Computed values

TaFe2 (P63/mmc); revPBE+D3; spin moment per Ta atom 0.09 μ_B; spin moment per Fe atom 1.20 μ_B
TaMn2 (P63/mmc); RPBE; spin moment per Ta atom 0.05 μ_B; spin moment per Mn atom 1.14 μ_B
TaCl3 (C2/m); r2SCAN0; spin moment per Ta atom 0.00 μ_B